1. monoclinic Ti2SiGe (0 1 0) surface in #12, 5.4 Å thin film: GGA-PBEsol surface energy σ 1.8 J m⁻²
2. Ca3SnH2 in Cmcm, (110) surface, 6.9 Å film: GGA-PBEsol surface energy σ 0.8 J m⁻²
3. 2H-Au (0001) surface, 7.3 Å thin film: PET-MAD-S 1.6 (machine-learned potential) surface energy σ 0.7 J m⁻²; vs experiment: Au (Fm-3m): mean surface energy = 1.39 J/m² (at melting point)
4. trigonal GaBP2 (11-20) surface in #156, 3.5 Å thin film: MACE-MPA-0 (machine-learned potential) surface energy σ 0.4 J m⁻²
5. rhombohedral Al4C3 (11-20) surface, 5.0 Å thin film: PET-OMat-S (machine-learned potential) surface energy σ 1.9 J m⁻²
6. rutile VO2 (1 0 0) surface, 6.9 Å thin film: GGA-PBE surface energy σ 0.6 J m⁻²
7. delta-H4NBr (1 1 0) surface, 11.2 Å thin film: PBE+D3 surface energy σ 0.3 J m⁻²
8. h-TiAl2 (0 1 0) surface, 12.1 Å thin film: DFT-LDA (remark: doubtful: it includes the strain energy of another functional's geometry) surface energy σ 1.9 J m⁻²
9. GePb2 in I-4m2, (100) surface, 7.0 Å film: r2SCAN meta-GGA (remark: doubtful: it includes the strain energy of another functional's geometry) surface energy σ 0.4 J m⁻²
10. monoclinic NbVO5 (0 1 0) surface in #8, 7.4 Å thin film: GGA-PBEsol surface energy σ 0.5 J m⁻²
11. cubic MnNiAlSi (1 1 0) surface in #216, 8.0 Å thin film: r2SCAN meta-GGA (remark: doubtful: it includes the strain energy of another functional's geometry) surface energy σ 1.1 J m⁻²
12. orthorhombic Ti2CuAl (1 1 0) surface in #47, 4.6 Å thin film: GGA-PBEsol (remark: doubtful: the cells may differ in a second way, such as a distortion that only some of them made, so their differences needn't come from the stated change) surface energy σ 1.9 J m⁻²
13. hcp Al (11-20) surface, 9.9 Å thin film: GGA-PBE surface energy σ 1.0 J m⁻²; vs experiment: Al (Fm-3m): mean surface energy = 0.98 J/m²
14. Ga5As3Sb2 in C2, (100) surface, 14.1 Å film: GGA-PBE surface energy σ 0.7 J m⁻²
15. PtCuAl4 in P4/mmm, (101) surface, 10.1 Å film: r2SCAN meta-GGA (remark: doubtful: it includes the strain energy of another functional's geometry) surface energy σ 1.4 J m⁻²
16. orthorhombic PtPdGeSi (1 0 0) surface in #31, 7.2 Å thin film: SevenNet-l3i5 (machine-learned potential) surface energy σ 1.0 J m⁻²